DFT results

Compound	Symmetry	System	Method	Remark	Result	lab value
Sn4C3Ge	P6_3mc, #186	-	rev-vdW-DF2	-	atomic volume 19.0 Å3/atom	-
LiCaBi	F-43m, #216	-	PBEsol	-	bulk elastic modulus 29 GPa	-
cubic HfO2	Fm-3m	-	PBE0@PBE	-	calculated bandgap 6.33 eV	HfO2 (monoclinic, P21/c): band gap = 5.7 eV
SrSnO3	Imma, #74	-	r²SCAN	-	E_f -2.51 eV per atom	-
Li4Mg	C2/m, #12	-3% biaxial strain in the (001) plane	MACE-MPA-0 (machine-learned potential)	-	E_strained − E_unstrained 5.252 meV per atom; mean in-plane stress σ∥ (positive = tensile) -1.393 GPa	-
RbNaCuBr4	I-4m2	-	PBEsol	-	unit-cell edge length a 7.439 angstrom; length of lattice vector c 8.950 angstrom; density 3.296 g/cc; mean nearest-neighbour (NN) spacing 2.616 angstrom	-
RhCo2	P-6m2, #187	-	PBE	-	total magnetic moment per atom 1.37 μ_B/atom	-
Zn5S3Se2	R3m	at 1 GPa	Stillinger-Weber (force field)	-	atomic volume 20.9 Å3/atom	-
rhombohedral KAsF6	R-3	-1.5% uniaxial strain along [11-20]	mBJ	-	calculated bandgap 7.92 eV	-
LiCl	I4/mmm, #139	-	rev-vdW-DF2	doubtful	length of lattice vector c 13.13 angstrom	-
HfSnZr2Te8	-	2D slab	PET-OMat-S (machine-learned potential)	-	E_f -0.66 eV per atom	-
TiMoCo6	P-6m2, #187	-	SevenNet-l3i5 (machine-learned potential)	-	wavenumber of the lowest-lying optical phonon at the Brillouin zone centre (negative if imaginary) 78.40 cm-1	-
LaRhGe3	I4mm, #107	-3% biaxial strain in the (110) plane	PBEsol	-	DOS within ~0.2 eV of EF 0.352 states/eV per atom; E_strained − E_unstrained 21.57 meV per atom; mean in-plane stress σ∥ (positive = tensile) -5.864 GPa	-
Mn4S2TeSe	P-6m2	-	MACE-MPA-0 (machine-learned potential)	not the ground state; without LO-TO splitting	top zone-centre optical mode 188 cm-1	-
CaBrCl	P2/m, #10	+1.2% biaxial strain in the (001) plane	PBEsol	-	calculated bandgap 4.73 eV	-
Pd6Ge2Si	P-6, #174	-3.6% biaxial strain in the (0001) plane	r²SCAN	-	out-of-plane strain normal to (0001) 5.887 %	-